Computed values

Within r2SCAN, Ni substituting for Al at the Σ9 (221)[1-10] symmetric tilt grain boundary in CsCl-type RuAl (solute at the most compressed Al site of the GB, 1 atom per 0.80 nm²) (remark: not checked against measurements) is found to have a solute binding energy relative to a substitutional site in bulk RuAl, negative if bound of -0.20 eV. titanium on Al sites in the RuAl(110) / Ta-terminated WC-type TaN(0001) coincidence interface (solute at an Al site, 3.2 Å from the interface plane, 1.51 nm² of interface per solute atom, matching 6:10 surface unit cells, rotated 24.7°, TaN at 1.6% and -0.5% strain) was studied in r2SCAN (remark: not checked against measurements; an idealized interface, with no sites tried inside the TaN), where its solute binding energy relative to a substitutional site in bulk RuAl, negative if bound equals 0.03 eV. Mn substituting for Ru at the coincidence interface of RuAl(110) with Ti(0001) (one solute atom per 1.26 nm², matched at 10:18 surface cells, rotated by 5.3°, Ti strained by -2.2% and -4.2%) was studied in RPBE (remark: not checked against measurements; an idealized interface, with no sites tried inside the Ti), where its E_seg,min (from a substitutional site in bulk RuAl, negative if bound) equals 0.10 eV. Within r2SCAN, Cl substituting for Ru at the coincidence interface of RuAl(110) with O-terminated α-quartz SiO2(0001) (substituting on the most compressed Ru site, one solute atom per 1.26 nm², matched at 10:6 surface cells, rotated by 0°, SiO2 strained by 1.1% and -1%) (remark: not checked against measurements; an idealized interface, with no sites tried inside the SiO2; the partner has distorted; the host has moments that may be an artifact; the interface was relaxed in a higher electronic state) is found to have a solute binding energy relative to a substitutional site in bulk RuAl, negative if bound of -1.32 eV.